Calculated properties

Calculations on the (110) surface of Y5Ir4Ni (P4/mmm) (7.1 Å film) with DFT-PBEsol yield a surface energy per unit area of 1.48 J/m².
Calculations on a (110) slab of NiCu3 (P4/mmm) (5.3 Å film) with PET-OMat-S (machine-learned potential) yield a surface energy per unit area of 1.84 J/m².
With r²SCAN+SOC, we obtain for a (001) slab of MgAgCu (P4/nmm) (10.0 Å film) a surface energy per unit area of 1.06 J/m².
With DFT (LDA), we obtain for a (110) slab of Cs2KRhCl6 (Fm-3m) (7.4 Å film) (remark: doubtful: it includes the strain energy of another functional's geometry) a surface energy per unit area of 0.23 J/m².